Simulation summary

formula  space group  functional  remark  theoretical band gap [eV]
KRbH₂Br₄  I422  HSE06  -  5.7
In₂DyNaCl₆  R3  HSE06  4f levels left out  4.5
ZnAu₂Pt  P4mm  HSE06  -  0.0
CoLiRb₂H₆  P-3m1  HSE06  -  4.7
C₈H₁₈N₁₂  P-1  r2SCAN+rVV10  -  3.9
Ag₂MgY  Fm-3m  r2SCAN  -  0.0
Na2CeThSe4  P2/m  HSE06  -  0.0
UAg₂CeO₂Se₂  P4mm  HSE06  -  0.0